According to HSE06 on r2SCAN geometries, an O atom (bonded to 2 In, 1 Ga and 1 Zn; 2.76 Å from the defect) at interstitial H (charge -1; as H on metal; nearest metals In at 1.8 Å, Ga at 2.7 Å, Zn at 2.9 Å, Ga at 2.9 Å and In at 2.9 Å) in a-InGaZnO4 (cooling rate 3 K/ps) (remark: such values missed their lab check; a learned potential made the glass; usually not the lowest form at this charge; includes a lasting rearrangement of the glass) has a NQCC C_Q for ¹⁷O of -2.57 MHz.